pristine surface of amorphous InGaZnO4, O atom (in HO2; bonded to O, and to Zn of the surface; accepting an H bond from O) of reacted H2O2 (split into HO2 (on Zn) and H (on O)), adsorption density 0.86 nm⁻²; PBEsol ΔSCF on r2SCAN+rVV10 geometries (remark: its lab check passed, but had no case like this; one small patch, and a learned potential made the glass; other products may be lower; less sure, as electrons probably drifted into a level that the hole pulls down); O 1s binding energy (referenced to the vacuum level of the adsorbate-free surface, calibrated to one measured line): 538.18 eV; XPS chemical shift of O 1s from the substrate component: 2.09 eV
4H-SiC, complex of a substitutional F impurity at the C site and a substitutional N impurity at the C site, 4H polytype, charge -1, spin 1/2, on the hexagonal site of C and the quasi-cubic site of C, about C1 symmetry, nucleus: C with 4 Si at 1.85 to 1.92 Å, 3.68 Å from the atom with the most spin; HSE06; ¹³C hyperfine tensor eigenvalue with the smallest absolute value: 17.4 MHz; A(¹³C) principal value (second largest in magnitude): 17.7 MHz; A(¹³C) principal value (largest in magnitude): 23.9 MHz; core spin-polarisation contribution to the ¹³C Fermi contact term: -1.63 MHz
surface reaction Al(CH3CH(CH2)CH3)[MeC(NMe)2]* → Al(CH3CH(CH2)CH3)* + MeC(NMe)2* on CoAl(110) terminated by Al and Co, Me-amd: N,N'-dimethylacetamidinate; harmonic transition-state theory on optB88-vdW//rev-vdW-DF2 (remark: the same calculation in rev-vdW-DF2 missed its lab check on barriers); log10 of the rate constant of the forward reaction in s⁻¹ at 200 °C: 8.9; log10 of the rate constant of the forward reaction in s⁻¹ at 300 °C: 9.4; log10 of the rate constant of the forward reaction in s⁻¹ at 400 °C: 9.7; log10 of the reverse rate coefficient in s⁻¹ per surface site at 300 °C, for unit coverages of the reacting species: 9.5
Sc-doped, O-deficient Pca2_1 Hf0.5Zr0.5O2 with Sc on 6.25% of cation sites and O vacancies on 1.56% (charge-compensating) plus 1.56% (uncompensated) of the O sites, mechanically free, single Hf15Zr15Sc2O62 SQS, monodomain, long axis as 1, polarization as 3, sign of P taken from the fluorite reference; HSE06 (remark: not checked against measurements); piezoelectric charge constant d33: -1.8 pm/V; piezoelectric charge constant d31: -3.6 pm/V; piezoelectric charge constant d32: -1.8 pm/V; piezoelectric charge constant d15: -3.7 pm/V; piezoelectric charge constant d24: 6.0 pm/V; d33,f piezo coefficient of a clamped thin film (c-axis direction): -3.32 pm/V
polar o-HfO2 co-doped on the cation sublattice with In (3.12%) and Ta (3.12%), stress-free, one SQS (Hf30InTaO64), homogeneous switching, polar layers become spacers and spacers become polar; PBEsol (remark: the same calculation in r2SCAN+rVV10 missed its lab check; real films switch at far lower fields); forward intrinsic coercive field (maximum-slope estimate from the switching path): 15.0 MV/cm; backward intrinsic coercive field (maximum-slope estimate from the switching path): 15.1 MV/cm
Si(100)-(2×1), with one Cl on each dimer atom, etch step (*Si)2(*SiCl)SnCl + Cl2(g) → (*Si)(*SiCl)SnCl2 + *SiCl (Cl2 breaking the Sn-Si back bond; Sn in place of the reacting Si atom), 1.18 nm² cell; HSE06-D3(BJ)//r2SCAN+rVV10 (remark: r2SCAN+rVV10 missed its lab check on barriers; a higher saddle may lie on the way; a lower path may exist); activation energy from the adsorbed state: 0.71 eV; E(TS) − E(separated reactants): 0.51 eV; reverse barrier: 1.96 eV; overall reaction barrier, taken as the greatest climb from any state to one after it: 0.76 eV
reactant complex of the gas-phase reaction Si(CH3)3(NHSi(CH3)3) + Si(O)(OSiH3)3 → Si(CH2)(CH3)2(NHSi(CH3)3) + Si(OH)(OSiH3)3, doublet; second reactant: a molecular model of a non-bridging oxygen, which is an Si-O radical; surface modeled: silica; PW6B95-D3(BJ)//ωB97X-D3(BJ) (remark: not checked against measurements); H(298 K) − ΣH(free reactants, 298 K): -72.6 kJ/mol
In-Ga-O in the amorphous phase (In:Ga at. ratio 1:2), In atom (neighbours O at 2.09, 2.12, 2.17, 2.22 and 2.31 Å; nearest metal Ga at 3.18 Å; 4.7 Å from the defect) at an O vacancy (charge +1; the missing O was bonded to 3 Ga; nearest metals Ga at 2.0 Å, Ga at 2.1 Å, Ga at 2.4 Å, Ga at 2.8 Å and Ga at 3.3 Å); LAK on r2SCAN geometries (remark: a learned potential made the glass; this form is never the stable one in HSE06); local s spin magnetization inside the PAW sphere: 0.004 electrons; l = 1 projected spin population in the atom's PAW augmentation sphere: 0.001 electrons; d-orbital spin population in the atom's PAW sphere: 0.001 electrons
polar orthorhombic (Pca21) HfO2, (001)-oriented film under -3% epitaxial (biaxial) strain, coherent switching by the shift-across (SA) path through Pbcm; PBEsol (remark: not checked against measurements); activation barrier for ferroelectric switching: 158.9 meV per formula unit; c-axis spontaneous polarization, half the polarization change on switching: 66.3 μC/cm²
freestanding (100)-oriented rutile GeO2 (P42/mnm) film 10 cation layers thick, unpassivated; r2SCAN+rVV10 (remark: not checked against measurements); interlayer spacing between cation layers 1 and 2 (numbered from the surface, averaged over both faces): 2.203 angstrom; interlayer spacing between cation layers 2 and 3 (numbered from the surface, averaged over both faces): 2.208 angstrom; interlayer spacing between cation layers 3 and 4 (numbered from the surface, averaged over both faces): 2.206 angstrom; interlayer spacing between cation layers 4 and 5 (numbered from the surface, averaged over both faces): 2.205 angstrom; interlayer spacing between cation layers 5 and 6 (numbered from the surface, averaged over both faces): 2.205 angstrom
bare WC(0001), ending in W, recoil ejection of C from the surface, PKA: C with 6 C–W bonds to the surface, depth from topmost atom: 1.35 Å, E_PKA = 12.58 eV, direction: outward normal, cell: 0.88 nm², temperature: 0 K, one trajectory; r2SCAN molecular dynamics; magnetization integrated over the atomic spheres of the C at 3.9 fs: 0.00 μ_B; magnetization integrated over the atomic spheres of the C at 8.64 fs: 0.00 μ_B; magnetization integrated over the atomic spheres of the C at 13.6 fs: 0.00 μ_B; magnetization integrated over the atomic spheres of the C at 18.96 fs: 0.00 μ_B; magnetization integrated over the atomic spheres of the C at 22.82 fs: 0.00 μ_B; magnetization integrated over the atomic spheres of the C at 27.75 fs: 0.00 μ_B
m-ZrO2 (-111) slab in vacuum (P21/c, 6 cation layers), bare slab, 1 Sr_Zr + 1 V_O per 44 Å² cell, Sr in the middle layers; one-shot HSE06 on r2SCAN+rVV10 orbitals and geometries (remark: not checked against measurements; the k-mesh can miss a band edge); ionisation potential referenced to the higher of the two faces' vacuum levels: 7.61 eV; lower of the two faces' vacuum levels minus the valence band edge energy: 7.57 eV; EA (higher-vacuum-level surface): 2.76 eV; depth of the conduction band minimum below the lower of the two surface vacuum levels: 2.73 eV; calculated bandgap energy (counting any surface states): 4.85 eV